Calculated properties

monoclinic MgO5Zn4 (space group P21) by r2SCAN => bulk modulus 144 GPa
Rb2AgAu2 (space group Immm) by r2SCAN+rVV10 => bulk modulus 37 GPa
tetragonal Cu2MgO4 (space group I41/amd), spin-unpolarized by r2SCAN+U => bulk modulus 84 GPa
rhombohedral Ba3O9Y4 (space group R32) by r2SCAN => bulk modulus 110 GPa
Cu2BeSiSe4 (space group I-4) by r2SCAN => bulk modulus 76 GPa
LaIrB (space group P21/c) by r2SCAN => bulk modulus 117 GPa
rhombohedral Bi2SSe2 (space group R-3m) by r2SCAN => bulk modulus 23 GPa
trigonal O38TiW18 (space group P3) by r2SCAN => bulk modulus 236 GPa
monoclinic AuP3Si2 (space group Cc) by r2SCAN+rVV10 => bulk modulus 106 GPa
monoclinic O7Rb6Sn2 (space group P21) by r2SCAN => bulk modulus 30 GPa
cubic FeMn (space group Pm-3m) by r2SCAN => bulk modulus 118 GPa
MgSc2AlZr2N6 (space group C2/m) by r2SCAN => bulk modulus 222 GPa